Simulation summary

revTPSS predicts that Y2VAsO8 [I-4m2, tetragonal] has a calculated bandgap energy of 3.5 eV.
HISS predicts that a slab model of the (100) surface of CsCdAs (about 9 Å thick (on the ordered crystal's own axes)) has a calculated bandgap energy of 1.1 eV.
HSE06 predicts that TaMoRuCoRh4 [Amm2, orthorhombic] has a calculated bandgap energy of 0.0 eV.
HISS gives the (100) face of V5Au [Cmmm, orthorhombic] (6.5 Å film) a calculated bandgap energy of 0.0 eV.
r2SCAN+SOC predicts that the (110) face of ordered Ta0.8Nb0.2Mo [P4/mmm, tetragonal] (9.0 Å film) has a calculated bandgap energy of 0.0 eV.
HSE06 gives the (001) surface of rock-salt InAs [Fm-3m] (11.3 Å film) a calculated bandgap energy of 0.0 eV. In experiments on bulk InAs (zincblende, F-43m), the band gap is 0.35 eV (298 K, direct).
BEEF-vdW predicts that the (10-10) surface of PtNi3 [R-3m] (5.3 Å film) has a calculated bandgap energy of 0.0 eV.
HSE06 predicts that FeCo2B [Pnma, orthorhombic] has a calculated bandgap energy of 0.0 eV.
r2SCAN+rVV10 gives an atomically thin sheet of PtNb2S6 [C2/m, monoclinic] (2 layers) a calculated bandgap energy of 0.0 eV.
GLLB-SC gives Sr3STeSe [P2/m, monoclinic] a calculated bandgap energy of 3.8 eV.
GAM gives the (10-11) face of VW8Mo4 [R-3m, rhombohedral] (7.6 Å film) a calculated bandgap energy of 0.0 eV.
GAM gives the (010) face of Cu2ZnSnSeTe3 [Cm, monoclinic] (12.7 Å film) a calculated bandgap energy of 0.5 eV.